Simulation summary

bare W(110), MoOF4 adsorbed on a full inhibitor layer of bis(dimethylamino)dimethylsilane (bound by SiMe2(NMe2)2 → SiC4H12N* + C2H6N*; 1.3 per nm²), less one molecule per cell,, 1.48 nm² cell; rev-vdW-DF2//r2SCAN+rVV10 (remark: not checked against measurements); molecular adsorption energy (negative if bound): -3.99 eV
Al–Cl bond scission in Al(Me-amd)Cl2* yielding Al(Me-amd)Cl* + Cl* on the Al/Sc termination of Al3Sc(111), Me-amd: N,N'-dimethylacetamidinate; r2SCAN+rVV10//rev-vdW-DF2 (remark: the same calculation in rev-vdW-DF2 missed its lab check; an earlier saddle may be higher; the top lies below the separated reactants or products); energy of the transition state relative to the gas-phase reactant: -1.51 eV
metathesis reaction ZrCl4 + SiH2Cl2 → ZrHCl3 + SiHCl3 in the gas phase; r2SCAN-D4//ωB97X-D3(BJ) (remark: not checked against measurements); reaction enthalpy at 298 K: 110.5 kJ/mol
amorphous phase of In-Ga-Zn-O with 2:1:2 cation stoichiometry, O atom (of a hydroxyl; neighbours Ga at 1.96 Å (which has 5 O), In at 2.25 Å (6 O), In at 2.43 Å (5 O); H at 0.991 Å; 0.99 Å from the defect) at interstitial H (charge -1; as a hydroxyl; nearest metals Ga at 2.3 Å, In at 2.4 Å, In at 2.6 Å, Zn at 2.7 Å and In at 2.9 Å); LAK ΔSCF on r2SCAN geometries (remark: a learned potential made the glass; metals trap two of the electrons, and in HSE06 such forms are almost never as stable as charge +1; without the cell's charged background, about 0.2 eV higher per unit of positive charge); core-level O 1s binding-energy shift (relative to its element's mean in the defect-free film): 1.33 eV
Si-terminated TiSi(210) (lattice constants b < c < a) with adsorbed TiBr3; RPBE//rev-vdW-DF2 (remark: the same calculation in rev-vdW-DF2 missed its lab check); adsorption energy (negative if bound): -1.87 eV; formation energy (against Ti(s), HBr(g) and H2(g)): -4.77 eV
β-Si3N4(0001) with 6.0 OH/nm² and 6.0 NH/nm², MoO2Br2 adsorbed, 1.50 nm² supercell; r2SCAN+rVV10 (remark: the slab has a lower form); shortest distance from the molecule's Mo to the surface's O: 2.24 Å; shortest distance from the molecule's O to the surface's H: 1.86 Å; net Bader charge of the adsorbed molecule: -0.08 e
ferroelectric orthorhombic HfO2, diffusion of interstitial Fe, path: the lowest for long-range travel along one line, charge +3; r²SCAN (remark: a change of spin could lower the barrier; a rival form or path lies close; not checked against measurements); migration volume (positive if pressure raises the barrier): -2.7 Å³
ring-opening step cyclo[C(C)CHCHC(CC)CHCH]* -> CHCHC(CC)CHCHCC* on the Ru(0001) surface; harmonic transition-state theory on optB88-vdW//rev-vdW-DF2 (remark: the same calculation in rev-vdW-DF2 missed its lab check on barriers); log10 of the forward rate constant in s⁻¹ (200 °C): 0.8; log10 of the forward rate constant in s⁻¹ (300 °C): 3.0; log10 of the forward rate constant in s⁻¹ (400 °C): 4.6; log10 of the backward rate constant in s⁻¹ (300 °C): 7.5
the gas-phase dissociation SbHBr2⁻ → SbBr2⁻ + H; ωB97M-V//ωB97X-D3(BJ) (remark: not checked against measurements; a ground state's spin is unsure); dissociation energy at 0 K: 2.57 eV
tetragonal rutile SnO2, Zr-for-Sn substitution, direction-averaged, at a neutral defect density of 1e20 cm^-3; HSE06 (partly with r2SCAN force constants) + T-matrix and Boltzmann transport (remark: the same calculation in r2SCAN missed its lab check); lattice thermal conductivity at 300 K (with only the defect's mass change): 46.5 W/(m K); lattice thermal conductivity at 300 K (with only the defect's force-constant change): 43.5 W/(m K)
the gas-phase oxidative addition IrH(CO)3 + H2 → IrH3(CO)3; ωB97X-D3(BJ); reaction entropy at 298 K and 1 bar: -132.5 J/(mol K); zero-point contribution to the reaction enthalpy: 20.9 kJ/mol
rock salt Al0.67Sc0.33N with In on 12.5% of the cation sites, stress-free, one quasi-random Al26Sc16In6N48 cell; HSE06 on r2SCAN+rVV10 geometries (remark: this method missed its lab check); calculated band gap (counting any defect levels): 2.75 eV
S at the Ir(111)/TaN(0001) coincidence interface with Ta-terminated WC-type TaN, area per solute 1.02 nm², supercell with 16:13 surface cells, rotation angle 13.9°, in-plane strains in TaN of 2.7% and 2.7%; r²SCAN (remark: not checked against measurements; an idealized interface, with no sites tried inside the TaN; the host has moments that may be an artifact; the conductor would break within itself first); free-surface segregation energy from a substitutional site in bulk Ir (negative if bound) (solute on the TaN fracture surface): -6.71 eV
Si, H-Ag pair (H_i–Ag_Si), total spin moment of 1 μB in the -1 charge state and 0 μB in the -2 charge state; r²SCAN (remark: one charge would lose its carrier to a band; other motions may carry the capture; this level is far from its measurements; such barriers missed their lab check, and real ones can be far lower); Marcus capture barrier (hole capture at charge -2): 2.07 eV
wurtzite AlN with Ga on 8.33% of the cation sites and La on 8.33% of the cation sites, stress-free, one quasi-random Al40Ga4La4N48 cell; r2SCAN+rVV10; mean Born effective charge of Al (perpendicular to c): 2.58 e; mean Born effective charge of Al (along c): 2.73 e; mean Born effective charge of Ga (perpendicular to c): 2.62 e; mean Born effective charge of Ga (along c): 2.76 e; mean Born effective charge of La (perpendicular to c): 3.81 e; mean Born effective charge of La (along c): 3.76 e
gas-phase ion-pair formation e⁻ + SiH3CH2SiH2Me → SiH3CH2SiH2⁺ (rearranged) + CH3⁻ + e⁻, parent molecule: 1,3-disilabutane; PBE0-D3(BJ)//ωB97X-D3(BJ) (remark: not checked against measurements); thermochemical threshold energy at 0 K: 10.36 eV